{"formula": "ZnGaInO4", "sg": "No. 10", "case": "iridium atom occupying a gallium lattice site (IrGa), Ga and Zn ordered in rows, charge +1, spin 1/2, about Cs symmetry, nucleus: In with 6 O at 2.16 to 2.23 Å, 5.0 Å from the atom with the most spin, mean of 2 alike", "xc": "PBEsol on HSE06 geometries", "CQ(¹¹⁵In) [MHz]": 182, "net spin within the atom's Voronoi cell [electrons]": 0.000}
{"formula": "bixbyite In2O3", "sg": "No. 206", "case": "nitrogen atom occupying an oxygen lattice site (NO), charge 0, spin 1/2, about C1 symmetry, nucleus: In with 5 O at 2.14 to 2.27 Å and 1 N at 2.18 Å, 2.18 Å from the atom with the most spin", "xc": "PBEsol on HSE06 geometries", "CQ(¹¹⁵In) [MHz]": -86.1, "net spin within the atom's Voronoi cell [electrons]": -0.005}